With r2SCAN, we obtain for SrNi2Pt [R-3m] a Ni 3d electron count per atom (filled states) of 8.9, a band center ε_3d − EF of occupied Ni states of -1.56 eV, a Pt 5d electron count per atom (filled states) of 9.1 and a band center ε_5d − EF of occupied Pt states of -3.63 eV.